DFT results

* slab model of the orthorhombic Pca21 HfO2 (101) surface (free-standing, 12 cation layers), P_s along c, 1 × (F⁻ adsorbed on the + face, F replacing O on the − face) per cell of area 36 Å²: r2SCAN+rVV10 (remark: not checked against measurements; the k-mesh can miss a band edge) IE (positive polar face) 6.95 eV, ionisation energy at the polarisation's negative face 7.35 eV, EA (positive polar face) 2.70 eV, depth of the conduction band minimum below the vacuum level of the negative polar face 3.10 eV, calculated energy band gap (counting any surface states) 4.25 eV
* a free-standing (010) film of 6 cation layers cut from monoclinic (P21/c) ZrO2, with 1 × (O replaced by 2 F) on each face per 27 Å² cell: one-shot HSE06 on r2SCAN+rVV10 orbitals and geometries (remark: this method missed its lab check; the k-mesh can miss a band edge) IP (bulk VBM, average of both sides) 8.98 eV
* unsupported (001) nanosheet comprising 6 cationic layers of t-Hf0.5Zr0.5O2 (P42/nmc), 2 NH3 adsorbed on each side of the slab per 26 Å² cell, Hf and Zr on alternating planes, indexed to a 3.6 × 3.6 × 5.2 Å bulk cell: one-shot HSE06 on r2SCAN+rVV10 orbitals and geometries (remark: this method missed its lab check; it may have no barrier to the lower form; sensitive to the arrangement of H; only metastable; the k-mesh can miss a band edge) IP (bulk VBM, average of both sides) 5.39 eV
* a free-standing (001) film of 6 cation layers cut from θ (C2/m) Al2O3, indexed on a 11.8 × 2.9 × 5.6 Å cell, 2×1 cell, with 5 H2O taken up on each face per 34 Å² cell: r2SCAN+rVV10 (remark: the same calculation in HSE06 missed its lab check; some molecules are loosely bound and turn easily; sensitive to the arrangement of H; the k-mesh can miss a band edge) IP (bulk VBM, average of both sides) 6.43 eV
* I41/amd TiO2 (anatase) as a freestanding (112) slab 6 cation layers thick, 1 NH3 adsorbed on each surface per 29 Å² cell: one-shot HSE06 on r2SCAN+rVV10 orbitals and geometries (remark: this method missed its lab check; sensitive to the arrangement of H; the k-mesh can miss a band edge) IP (bulk VBM, average of both sides) 6.96 eV
* slab model of the orthorhombic Pca21 ZrO2 (100) surface (free-standing, 6 cation layers), polar axis c, 1×2 cell, bare, doped with 1 Ti for Zr per 51 Å² cell, dopants in the outermost cation layer: r2SCAN+rVV10 (remark: not checked against measurements; the k-mesh can miss a band edge) ionisation energy I for the face near the dopant sites 8.36 eV, ionization energy at the surface far from the dopants 7.50 eV, electron affinity (EA) at the face closest to the dopants 4.42 eV, electron affinity of the far surface 3.57 eV, calculated energy band gap (counting any surface states) 3.93 eV